- Hf<sub>3</sub>SSe<sub>7</sub>Ti (Cm, monoclinic), freestanding sheet, 1L: PBE+D3(BJ) average distance from each atom to its closest neighbor 2.552 Å, height difference Δz between the highest and lowest atoms 3.215 Å, unit-cell parameter a 7.330 Å, b lattice parameter 12.68 Å
- HfSiO4 (I41/amd), (110) surface, 7.0 Å film: PBEsol average distance from each atom to its closest neighbor 1.721 Å, extent of the slab's atomic coordinates along the surface normal 6.534 Å, separation of the closest pair of atoms 1.629 Å
- Rh (Fm-3m), (111) surface, 4.4 Å film: PBEsol average distance from each atom to its closest neighbor 2.611 Å, extent of the slab's atomic coordinates along the surface normal 2.105 Å, separation of the closest pair of atoms 2.611 Å
- CoFe (P2/c, monoclinic), (0 0 1) slab, thickness t = 5.7 Å: PBEsol average distance from each atom to its closest neighbor 2.338 Å, extent of the slab's atomic coordinates along the surface normal 4.437 Å, separation of the closest pair of atoms 2.281 Å